Calculated properties

| Formula | Symmetry | Theory | p-type Fermi-level pinning energy above the valence-band maximum [eV] | n-type Fermi-level pinning position below the conduction band edge [eV] |
|---|---|---|---|---|
| Zn2AlO2N | Cmc21 | the study of doping limits (r2SCAN, against HSE06's band edges) | 1.91 | 0.24 |